Computed values

indium gallium oxide (amorphous, 1 In per 1 Ga), O atom (neighbours In at 2.14 Å (which has 5 O), In at 2.19 Å (6 O), In at 2.23 Å (6 O), In at 2.26 Å (6 O); 2.36 Å from the defect) at an O vacancy (charge +2; the missing O was bonded to 2 In and 1 Ga; nearest metals In at 2.1 Å, Ga at 2.5 Å, In at 2.6 Å, In at 3.2 Å and In at 3.3 Å) by LAK on r2SCAN geometries (remark: such values missed their lab check; a learned potential made the glass; includes a lasting rearrangement of the glass) -> quadrupole coupling C_Q of ¹⁷O -2.00 MHz, field-gradient asymmetry η 0.17